Calculated properties

According to PBE, a sheet of CrPI (R3m) (4 layers) has a calculated band gap of 0.00 eV.